First-principles data

| formula | space group | case | functional | remark | volume [Å3/atom] |
|---|---|---|---|---|---|
| As1 Sb1 Zn1 | P3m1 | - | DFT-r2SCAN | - | 21.6 |
| Pd8 Ta1 Zr1 | Cmmm | - | DFT-r2SCAN | - | 15.8 |
| rock-salt germanium carbide | - | - | GAM | - | 10.3 |
| Ge3Si4C3 | Cm | at 8 GPa | PET-OMAD-S (machine-learned potential) | - | 13.4 |
| As1 Cd2 Cs1 Rb1 Sb1 | Imm2 | - | DFT-r2SCAN | - | 33.7 |
| Ge1 Se2 Sn1 | Pmn2₁ | +1% uniaxial strain along [100] | r2SCAN+rVV10 | - | 25.5 |
| Ga2 Ge1 O5 | Pnnm | - | DFT-r2SCAN | - | 12.4 |
| Al3 Co4 Ta1 | P4/mmm | - | MACE-MPA-0 (machine-learned potential) | - | 12.3 |
| Cu1 O1 P1 Th1 | P4/nmm | +2% biaxial strain in the (110) plane | MACE-MPA-0 (machine-learned potential) | - | 16.1 |
| stannite Cu2CdSnS4 | I-42m | -0.5% uniaxial strain along [110] | SOGGA | - | 20.5 |
| Ba2 Sn1 Te3 | C2/c | +1.5% biaxial strain in the (001) plane | DFT-r2SCAN | - | 41.9 |
| F3 Ga1 V1 | Pm3̄m | -2% biaxial strain in the (001) plane | SevenNet-0 (machine-learned potential) | - | 14.6 |
| Al1 As1 In2 N2 | Cm | - | DFT-PBEsol | - | 16.8 |
| Hf1 N4 Ti1 V2 | Pmm2 | +0.8% uniaxial strain along [001] | GFN1-xTB (tight binding) | - | 8.7 |
| Pd3Co2In2 | C2/m | -1.5% biaxial strain in the (100) plane | PET-OMat-S (machine-learned potential) | - | 15.5 |
| Hf3Rh2CoAl3 | P-62m | - | MS-B86bl | - | 16.3 |
| Au1 Hf3 N1 | Pm3̄m | - | OFR2 | - | 16.5 |
| Al2 La1 Li3 | P6/mmm | - | SOGGA | - | 20.3 |
| Cr1 Pt1 | P4/mmm | -2% uniaxial strain along [001] | mBEEF | - | 13.7 |
| Au3 Ga6 Pd1 | P3m1 | - | MACE-MPA-0 (machine-learned potential) | - | 19.4 |
| As1 Ga5 N2 P2 | Imm2 | +1% uniaxial strain along [010] | DFT-r2SCAN | - | 16.7 |
| Mn2 Sm1 Sn2 | I4/mmm | - | DFT-r2SCAN | not the ground state | 24.1 |
| Co2 Ga2 Se5 | P3̄m1 | at 3 GPa | rVV10 | - | 20.3 |
| BiTeS | C2/m | +1% biaxial strain in the (001) plane | PET-OMAD-S (machine-learned potential) | - | 30.2 |